## HfTiMnAu (space group P4mm)
PET-OMat-S (machine-learned potential) results
enthalpy of formation: -0.40 eV atom⁻¹

## Ca2MgO3 (space group P-3m1)
DFT (r2SCAN) results
remark: without LO-TO splitting
top zone-centre optical mode: 571 1/cm

## CuTeF6 (space group Fm-3m)
DFT (PBEsol) results
remark: without LO-TO splitting
top zone-centre optical mode: 501 1/cm

## ordered BaMg0.5Cd1.5Ge2 (space group C222), -1% biaxial strain parallel to (001)
r2SCAN-L results
remark: doubtful
density of states within about 0.2 eV of the Fermi energy: 0.273 states/eV per atom

## ordered Mg0.75Hg0.25S (space group Cmmm)
DFT (r2SCAN) results
enthalpy of formation: -1.22 eV atom⁻¹

## Al2AsBi (space group R3m)
DFT (PBEsol) results
enthalpy of formation: -0.10 eV atom⁻¹

## Ca2Ga4SO7 (space group R3m)
DFT (r2SCAN) results
atomic volume: 12.4 Å3/atom

## ordered Mg0.8Zn0.2S (space group R3m)
SevenNet-l3i5+D3(BJ) (machine-learned potential) results
lowest Γ-point phonon frequency excluding acoustic modes (imaginary reported as negative): 44.55 1/cm